First-principles data

compound	space group	theory	reflectance (450 nm) [%]	reflectance (550 nm) [%]	reflectance (633 nm) [%]	reflectance (650 nm) [%]
Hf3C2N	Immm	r2SCAN meta-GGA	28	25	26	28
La4AsSeS2	P2/m	r2SCAN+rVV10	24	15	9	12
Sr4ZnIn3	P4/mmm	r2SCAN meta-GGA	61	60	61	62
Ti3Ru4Ga	R-3m	r2SCAN meta-GGA	60	59	58	57
TiAuSi2	Cmcm	r2SCAN meta-GGA	55	58	55	55
YSc4S4	C2/m	r2SCAN meta-GGA	50	62	68	69
HfCuSiP	P4/nmm	r2SCAN meta-GGA	44	48	46	46
SrTi2Nb2O6	P4/mmm	r2SCAN+U	36	39	40	40